DFT results

When L21 InAg2Dy is calculated with r2SCAN, the density of states at the Fermi level is 0.33 per eV per atom.